Within DFT (PBEsol), the (010) surface of SnS (Pnma) (6.0 Å film) is found to have an average nearest-neighbor distance of 2.495 Å, a slab thickness d between the centres of the outermost atoms of 3.696 Å and a smallest interatomic separation of 2.423 Å.
the (112̄0) CdSnSb₂ surface (P3m1) (9.2-Å-thick slab) was studied in DFT (PBEsol), where its average nearest-neighbor distance equals 2.769 Å, its slab thickness d between the centres of the outermost atoms equals 8.003 Å and its smallest interatomic separation equals 2.714 Å.
Within DFT (PBEsol), the (112̄0) ordered In₀.₇₅Ga₀.₂₅N surface (R3m) (6.9-Å-thick slab) is found to have an average nearest-neighbor distance of 2.020 Å, a slab thickness d between the centres of the outermost atoms of 5.473 Å and a smallest interatomic separation of 1.852 Å.
the (112̄0) MgCdZn₂S₄ surface (P3m1) (3.9-Å-thick slab) was studied in DFT (PBEsol), where its average nearest-neighbor distance equals 2.282 Å, its slab thickness d between the centres of the outermost atoms equals 2.494 Å and its smallest interatomic separation equals 2.238 Å.
Within DFT (PBEsol), the (10-10) surface of HfZrC2 (R-3m) (4.7 Å film) is found to have an average nearest-neighbor distance of 2.153 Å, a slab thickness d between the centres of the outermost atoms of 3.471 Å and a smallest interatomic separation of 2.134 Å.
Within DFT (PBE), the (112̄0) ordered PbSe₀.₅Te₀.₅ surface (R3̄m) (6.8-Å-thick slab) is found to have an average nearest-neighbor distance of 3.077 Å, a slab thickness d between the centres of the outermost atoms of 4.647 Å and a smallest interatomic separation of 3.018 Å.
the (100) ordered W₀.₅Mo₀.₅N surface (Imm2) (4.3-Å-thick slab) was studied in DFT (PBE), where its average nearest-neighbor distance equals 2.090 Å, its slab thickness d between the centres of the outermost atoms equals 2.714 Å and its smallest interatomic separation equals 2.052 Å.
The (100) surface of AgCu2AuSn2 (I4mm) (8.4 Å film) was studied in DFT (PBE), where its average nearest-neighbor distance equals 2.671 Å, its slab thickness d between the centres of the outermost atoms equals 6.554 Å and its smallest interatomic separation equals 2.634 Å.
Within DFT (PBEsol), the (100) marcasite-type copper diselenide surface (12.4-Å-thick slab) is found to have an average nearest-neighbor distance of 2.385 Å, a slab thickness d between the centres of the outermost atoms of 11.81 Å and a smallest interatomic separation of 2.352 Å.
the (100) TiWO₄ surface (I4̄m2) (3.9-Å-thick slab) was studied in DFT (r2SCAN), where its average nearest-neighbor distance equals 1.843 Å, its slab thickness d between the centres of the outermost atoms equals 2.879 Å and its smallest interatomic separation equals 1.751 Å.
Within DFT (PBEsol), the (112̄0) ordered Ga₀.₅Al₀.₅P surface (R3m) (11.6-Å-thick slab) is found to have an average nearest-neighbor distance of 2.340 Å, a slab thickness d between the centres of the outermost atoms of 10.08 Å and a smallest interatomic separation of 2.316 Å.
Within DFT (PBEsol), the (11-20) surface of Cd2PI (R3m) (8.7 Å film) is found to have an average nearest-neighbor distance of 2.560 Å, a slab thickness d between the centres of the outermost atoms of 7.289 Å and a smallest interatomic separation of 2.423 Å.